Computed values

| crystal | symmetry | case | functional | average nearest-neighbour interatomic distance [Å] | film thickness (nucleus to nucleus) [Å] | separation of the closest pair of atoms [Å] |
|---|---|---|---|---|---|---|
| ordered Sc0.4In0.4Al0.2N | C2/m, No. 12 | (100) surface plane, 9.1 Å slab | DFT (r2SCAN) | 2.116 | 8.182 | 1.875 |
| IrRh2Sn | I4/mmm | (100) surface, 5.9 Å film | DFT (PBEsol) | 2.678 | 4.324 | 2.645 |
| C14 Laves phase ZrRu2 | - | (10-10) surface plane, 13.3 Å slab | DFT (PBEsol) | 2.657 | 11.89 | 2.400 |
| SrSi | Cmcm | (100) surface, 4.7 Å film | DFT-LDA | 2.703 | 3.143 | 2.369 |